Calculated properties

Cd2SrGe2 (I4/mmm, No. 139) / DFT (r2SCAN) / lattice constant a: 4.542 Å / lattice constant c: 11.60 Å / density: 6.354 g/cm³ / mean distance to the nearest neighbour: 2.821 Å / shortest distance between two atoms: 2.530 Å [experiment: a = 4.56, c = 11.63 Å (ThCr2Si2 type, X-ray diffraction), density 6.28 g/cm³ (ThCr2Si2 type, X-ray density, X-ray diffraction)]
ZnCu2Mg4 (R-3m, No. 166) / DFT (r2SCAN) / lattice constant a: 4.475 Å / lattice constant c: 21.19 Å / density: 3.928 g/cm³ / mean distance to the nearest neighbour: 2.670 Å / shortest distance between two atoms: 2.639 Å
TaNbP2 (C2), Ti substituting for Ta (site 2 of 2), 16.7% Ti / DFT (r2SCAN) / lattice constant a: 4.709 Å / lattice constant b: 11.43 Å / lattice constant c: 7.442 Å / mean distance from the doped site to its 6 nearest neighbours: 2.520 Å / change in volume per atom: -0.116 %
molybdenum mononitride (P3m1, No. 156), Mo-site Sc (Sc_Mo), 1 in 18 / DFT (r2SCAN) / lattice constant a: 2.870 Å / lattice constant c: 2.836 Å / mean distance from the doped site to its 6 nearest neighbours: 2.211 Å / change in volume per atom: 0.374 %
Sc4C2SSe (P-6m2, No. 187) / DFT (r2SCAN) / lattice constant a: 3.477 Å / lattice constant c: 12.11 Å / density: 4.123 g/cm³ / mean distance to the nearest neighbour: 2.436 Å / shortest distance between two atoms: 2.344 Å
Mg2Al2Se5 (P-3m1), Zn substituting for Al, 1 in 8 / r²SCAN+D3(BJ) / lattice constant a: 3.848 Å / lattice constant c: 16.04 Å / mean distance from the doped site to its 4 nearest neighbours: 2.446 Å / change in volume per atom: -0.299 %
Pd4Pt2CoAl2 (Cm) / DFT (r2SCAN) (remark: doubtful: the run may have ended in a false, metastable or unconverged electronic or spin state) / lattice constant a: 10.57 Å / lattice constant b: 4.019 Å / lattice constant c: 8.025 Å / β of the conventional cell: 131.1 °
AlMo4Nb2Ti (R-3m, No. 166) / DFT (r2SCAN) / lattice constant a: 4.505 Å / lattice constant c: 21.96 Å